First-principles data

crystal; system; functional; remark; result
otherwise Cl-covered Si(001)-2×1; reaction GeH3Cl(g) → GeH3* + Cl* (dissociative adsorption) at the two atoms of one dimer (bare Si and bare Si), 2.36 nm² cell; transition-state theory on rev-vdW-DF2//r2SCAN+rVV10; r2SCAN+rVV10 missed its lab check on barriers; "log10 of the gas-surface reaction rate per available site (s⁻¹) at a reactant partial pressure of 1 Torr and 1000 °C 4.5; lg(k/s⁻¹) for passage over the barrier from the adsorbed state at 400 °C 11.5; lg(k/s⁻¹) for passage over the barrier from the adsorbed state at 600 °C 11.8; lg(k/s⁻¹) for passage over the barrier from the adsorbed state at 800 °C 12.0; lg(k/s⁻¹) for passage over the barrier from the adsorbed state at 1000 °C 12.1"
InGaZnO₄ (amorphous, bare surface); "surface Ga atom (bonded to H and 3 O; 1.9 Å below the adsorbate-free surface's top heavy atom) beside reacted SiH(NMe2)3 (split into C6H18N3Si (on O and Zn) and H (on Ga)), adsorbed at a surface density of 0.86 × 10¹⁴ per cm²"; r2SCAN ΔSCF on r2SCAN+rVV10 geometries; "its lab check passed, but had no case like this; one small patch, and a learned potential made the glass; its calibration, in a metal, may not carry over; other products may be lower"; E_B(Ga 2p3/2) (adsorbate-free surface E_vac = 0, calibrated to one experimental line) 1122.87 eV